Calculated properties

| formula | case | method | remark | result |
|---|---|---|---|---|
| Rh(111) on MgSiN2(010) (β-NaFeO2 structure) | - | r2SCAN+rVV10 with HSE06 band edges | - | Schottky barrier Φ_n 3.15 eV |
| 1L-MoxW1−xS2 (x = 0.25)/1L-WSTe | - | HSE06 with r2SCAN's spin-orbit shift | - | theoretical band gap E_g of the bottom layer 1.649 eV; theoretical band gap E_g of the top layer 2.048 eV |
| AlAs1−xSbx (x = 0.3125)/In0.25Al0.25Ga0.5As0.6875Sb0.3125 heterostructure, pseudomorphic on InP(001) | - | HSE06+SOC | - | conduction band offset E_c(second layer) − E_c(first layer) -0.302 eV; valence band offset E_v(first layer) − E_v(second layer) -0.339 eV; theoretical band gap E_g of the first layer 1.523 eV; theoretical band gap E_g of the second layer 0.882 eV |
| Pd(111) on CaZrO3(001) (orthorhombic perovskite structure) | - | r2SCAN+rVV10 with HSE06 band edges | - | Schottky barrier Φ_n 2.52 eV |
| MoO2(101) (P42/mnm)/CaI2(0001) (P-3m1) interface | - | r2SCAN+rVV10 | - | d_min (film–substrate) 3.07 Å; interface dipole 0.60 eV |
| AcH2(110) (Fm-3m) contact on Mg3Sb2(10-11) (P-3m1) | - | r2SCAN+rVV10 with HSE06 band edges | this method failed a lab check: a barrier's change between two metals on one substrate | Schottky barrier Φ_n -0.25 eV; Schottky barrier Φ_p 0.77 eV |
| TiGe2/GaN(10-10) interface | - | DFT-r2SCAN | - | interfacial energy -0.14 J m⁻² |
| ZrSe2 on In2Se3-oct | - | HSE06 with r2SCAN's spin-orbit shift | - | theoretical band gap E_g of the bottom layer 1.504 eV; theoretical band gap E_g of the top layer 1.075 eV |
| NiBi2/AlGaAs2(110) interface | - | r2SCAN with HSE06 band edges | this method failed its lab check | Schottky barrier Φ_n 0.96 eV; Schottky barrier Φ_p 0.78 eV |
| VP/GaN(0001) interface | - | r2SCAN with HSE06 band edges | this method failed its lab check | Schottky barrier Φ_n 1.24 eV; Schottky barrier Φ_p 1.91 eV |
| HfO2(100) (Pca21)/NbN(100) (Fm-3m) interface | - | r2SCAN+rVV10 | an idealized interface; this method failed its lab check | static (relaxed-ion) inverse interfacial capacitance 0.6 m²/F; ΔEOT (relaxed ions) 0.2 Å |
| SrZrO3(110) (Pm-3m)/BaBiO3(10-1) (C2/m) interface | - | r2SCAN+rVV10 | - | interface separation energy 2.24 J m⁻²; d_min (film–substrate) 2.07 Å; interface dipole -0.10 eV |
| amorphous SiO2/largely crystalline HfO2 stack with an Lu–Ga oxide layer, 75% Lu and 25% Ga | - | DFT-r2SCAN | a learned potential made the glass | change in threshold voltage -0.138 V; Δt (thickness added to the stack) 2.367 Å; formation energy per cation from the crystalline oxide 0.207 eV |
| Co(10-11) (P63/mmc)/YNiSb(110) (F-43m) interface | - | r2SCAN+rVV10 | this method failed a lab check: work of separation | interface separation energy 2.84 J m⁻² |
| ScB12/diamond(110) interface | - | r2SCAN with HSE06 band edges | this method failed its lab check | Schottky barrier Φ_n 4.47 eV; Schottky barrier Φ_p 0.82 eV |
| Al in place of Si at the interface of NiSi2(110) on Si(110) | 1.59×10¹⁴ per cm² | DFT-HSE06 | an idealized interface; the same calculation in r2SCAN failed its lab check | relative energy E_rel on an interior Si lattice site (main interface site taken as zero) 2.11 eV; energy for Si-site substitution in the third atomic layer of Si with respect to the main interfacial site 1.68 eV; energy on the Si site in the first atomic layer of NiSi2 relative to the main interface site 0.00 eV; energy at the Si site in the second atomic layer of NiSi2 relative to the main interface site 0.00 eV; dopant energy on the Si sublattice deep inside NiSi2, relative to the primary interface site -0.03 eV |